Al2ZnSc2 (P4/mbm), tin dopant on an aluminum site, sublattice concentration 1/16 by LDA -> N(E) within ~0.4 eV of E_F 0.543 states/eV per atom
(110)-oriented Zn2Ni3W surface (P4/mmm), 5.6-Å-thick slab by HSE06 -> N(E) within ~0.2 eV of E_F 0.458 states/eV per atom